DFT results

According to r2SCAN, the point defect As_F in alpha-AlF₃ [R3̄c] has a nearest-neighbour As–F distance, charge state +1 of 2.33 Å, a displacement of As from the lattice site in charge state +1 of 1.20 Å, a nearest-neighbour As–Al distance, charge state 0 of 2.36 Å, a displacement of As from the lattice site in charge state 0 of 0.99 Å, a nearest-neighbour As–Al distance, charge state -1 of 2.30 Å and a displacement of As from the lattice site in charge state -1 of 0.94 Å.
At the DD-RSH-CAM level, the point defect As_Mg in tetragonal MgF₂ (remark: this charge state isn't settled) shows a nearest-neighbour As–F distance, charge state -1 of 2.13 Å, a displacement of As from the lattice site in charge state -1 of 0.01 Å, a nearest-neighbour As–F distance, charge state -2 of 1.91 Å, a displacement of As from the lattice site in charge state -2 of 1.11 Å, a nearest-neighbour As–F distance, charge state -3 of 1.93 Å and a displacement of As from the lattice site in charge state -3 of 1.30 Å.